{"formula": "Ga1 In1 S1 Se1", "sg": "#31", "case": "(100) surface, 3.9 Å slab", "xc": "PBEsol", "surface energy γ [J/m2]": 0.2}
{"formula": "Ag2 Ge1 La1 Sn1", "sg": "#107", "xc": "OFR2", "remark": "doubtful: it includes the strain energy of another functional's geometry", "formation energy from the elements [eV per atom]": -0.5}
{"formula": "Al1 Na1 Si1", "sg": "#129", "case": "Si(Al) (q = 0), 24-atom host supercell, chemical potentials taken from the elemental phases", "xc": "r²SCAN", "E_form [eV]": 0.8}
{"formula": "MgCe", "sg": "Pm-3m", "lab value": "a = 3.9 Å (CsCl type)", "xc": "PBEsol", "lattice parameter a [Å]": 3.770, "ρ [g cm⁻³]": 5.096, "average nearest-neighbour interatomic distance [Å]": 3.265, "minimum atomic pair distance r_min [Å]": 3.265}
{"formula": "Ge1 S2 Se6 Sn3", "sg": "#156", "case": "S(Se) (q = 0) (site 2 of 6), 36-atom host supercell, chemical potentials taken from the elemental phases", "xc": "LDA", "remark": "doubtful: it includes the strain energy of another functional's geometry", "E_form [eV]": -0.3}
{"formula": "rhombohedral KNbO3", "sg": "R3m", "case": "Mg substituting for Nb, 25% Mg", "xc": "RS-DDH", "calculated largest eigenvalue gap in the neighborhood of the Fermi level [eV]": 2.432, "calculated electronic gap between occupied and empty levels [eV]": 1.268, "cell spin magnetic moment [Bohr magnetons]": 3, "maximum spin magnetic moment on a single atom [Bohr magnetons]": 0.766}
{"formula": "Pt3Bi4Te2", "sg": "P31m", "xc": "HISS", "electronic density of states near the Fermi level (within about 0.2 eV) [states/eV per atom]": 0.304}
{"formula": "Au3 Sc1", "sg": "#59", "case": "(001) surface, 5.0 Å slab", "xc": "LDA", "calculated band gap [eV]": 0.0}
{"formula": "Au4 Ga4 Ni1 Pd3 Pt4", "sg": "#107", "xc": "PET-OMat-S (machine-learned potential)", "formation energy from the elements [eV per atom]": -0.4}
{"formula": "B1 GaN", "case": "(110) surface, 10.5 Å slab", "lab value": "GaN (wurtzite, P63mc): electron affinity 4.1 eV (298 K)", "xc": "HSE12", "conduction band minimum below the vacuum level [eV]": 4.2}
{"formula": "BaPt4In6", "sg": "I-42m", "case": "(001) surface, 14.9 Å film", "xc": "optB88-vdW", "remark": "doubtful: it includes the strain energy of another functional's geometry", "surface energy γ [J/m2]": 1.1}
{"formula": "C2 Mg1 S1 Sc4", "sg": "#187", "xc": "optB86b-vdW", "electronic density of states near the Fermi level (within about 0.4 eV) [states/eV per atom]": 0.516}
{"formula": "Cr1 W2", "sg": "#63", "case": "(001) surface, 4.3 Å slab", "xc": "PBEsol", "work function [eV]": 4.7}
{"formula": "F4 Ir1", "sg": "#43", "case": "(010) surface, 11.9 Å slab", "xc": "HSE06", "conduction band minimum below the vacuum level [eV]": 6.7}
{"formula": "B1 Ba1 F5", "sg": "#31", "case": "Ge(B), 1 out of 4", "xc": "r²SCAN+rVV10", "calculated largest eigenvalue gap in the neighborhood of the Fermi level [eV]": 3.559, "calculated electronic gap between occupied and empty levels [eV]": 1.722}
{"formula": "Cu1 Pd2 Sc1", "sg": "#139", "case": "(100) surface, 4.0 Å slab", "xc": "PBEsol", "electronic density of states near the Fermi level (within about 0.2 eV) [states/eV per atom]": 0.615}
{"formula": "Br6 Mg1 Sc2", "sg": "#12", "case": "freestanding sheet, number of layers: 3", "xc": "LDA", "work function [eV]": 4.0}
{"formula": "Y4Ag", "sg": "I4/mmm", "case": "neutral Ag vacancy, 25-atom cell", "xc": "PBEsol", "electronic density of states near the Fermi level (within about 0.4 eV) [states/eV per atom]": 1.457}
{"formula": "Cd1 Pb5 S6", "sg": "#12", "case": "(010) surface, 12.3 Å slab", "xc": "EV93", "VBM depth below vacuum [eV]": 4.2}
{"formula": "VAu3", "sg": "P4/nmm", "case": "(110) surface, 4.4 Å film", "xc": "PBEsol", "electronic density of states near the Fermi level (within about 0.2 eV) [states/eV per atom]": 0.686}
{"formula": "rocksalt CrN", "case": "As(Cr), 1 out of 16", "xc": "r²SCAN", "remark": "not the ground state", "lattice parameter a [Å]": 4.194, "average distance from the impurity site to the 6 nearest atoms [Å]": 2.079, "ΔV_atom/V_atom [%]": 0.816}
{"formula": "Lu2 O7 Si2", "sg": "#12", "case": "Mo(Si), 1 out of 6", "xc": "r²SCAN", "calculated electronic gap between occupied and empty levels [eV]": 2.030}
{"formula": "W", "sg": "Pm-3n", "case": "Ir substituting for W (12-fold site), 1 in 32", "xc": "SG4", "electronic density of states near the Fermi level (within about 0.4 eV) [states/eV per atom]": 0.492}
{"formula": "Hg1 Te2 Zn1", "sg": "#3", "case": "Ga(Zn) (site 2 of 2), 1 out of 6", "xc": "r²SCAN", "remark": "doubtful", "ΔE_sub [eV]": 1.0}
{"formula": "Mo1 S3 Se1 W1", "case": "In(W) in a sheet, 1 out of 6", "xc": "HSE06", "remark": "doubtful", "calculated largest eigenvalue gap in the neighborhood of the Fermi level [eV]": 0.813}
{"formula": "Cd5ZnSTe5", "sg": "P3m1", "case": "neutral Cd vacancy (site 4 of 5), 36-atom cell, from the pure elements", "xc": "PBEsol", "E_form [eV]": 2.7}
{"formula": "Cl3 Rb1 Sn1", "sg": "#38", "case": "(010) surface, 11.4 Å slab", "xc": "PBEsol", "remark": "doubtful: the cells may differ in a second way, such as a distortion that only some of them made, so their differences needn't come from the stated change", "calculated Eg^dir [eV]": 2.390}
{"formula": "inverse perovskite Ba3GeO", "sg": "#62", "case": "(100) surface, 7.5 Å slab", "xc": "r²SCAN+rVV10", "conduction band minimum below the vacuum level [eV]": 1.7}
{"formula": "Cl4 Cr1 Li2", "sg": "#15", "case": "O(i) (q = 0), 28-atom simulation cell", "xc": "DD-RSH-CAM", "remark": "not the ground state", "calculated electronic gap between occupied and empty levels [eV]": 4.772, "cell spin magnetic moment [Bohr magnetons]": 14, "maximum spin magnetic moment on a single atom [Bohr magnetons]": 3.666}
{"formula": "Ir2 Rh1", "sg": "#139", "case": "(100) surface, 5.4 Å slab", "xc": "EV93", "electronic density of states near the Fermi level (within about 0.2 eV) [states/eV per atom]": 1.863}
{"formula": "Ba1 In1 Rh2", "sg": "#166", "case": "(11-20) surface, 9.2 Å slab", "xc": "PBEsol", "work function [eV]": 3.5}
{"formula": "Cd3 S5 Zn2", "case": "(100)-oriented film, ~8 Å thick ({110} of the parent cubic lattice), outermost S replaced by O", "xc": "sX-LDA", "calculated Eg^dir [eV]": 1.742}